First-principles data

| crystal | case | functional | greatest force pulling the W back [eV/Å] | rise of the W at the greatest force [Å] | angle of its flight from the normal (as the W comes clear) [degrees] | kinetic energy of its lateral motion (as the W comes clear) [eV] | kinetic energy of the slab (as the W comes clear) [eV] | largest displacement in the slab (as the W comes clear) [Å] |
|---|---|---|---|---|---|---|---|---|
| (110)-oriented tungsten with 4.7 × 10¹⁴ hydrogen atoms/cm² added to its bare surface | recoil ejection of W from the surface, kick along the outward normal to the W atom, which has 10 W-W and 2 W-H bonds to the surface and lies 1.11 Å below the highest atom, 0.85 nm² cell at 0 K, one trajectory after a recoil of 11.54 eV | r²SCAN molecular dynamics | 3.92 | 1.82 | 32 | 0.20 | 0.55 | 0.34 |